Simulation summary

r²SCAN+SOC run on La5Zn4Al (space group No. 123) finished: ΔHf = -0.3 eV/atom
mBEEF run on Zn2PAt (space group I-42d) (remark: doubtful: it includes the strain energy of another functional's geometry) finished: ΔHf = -0.4 eV/atom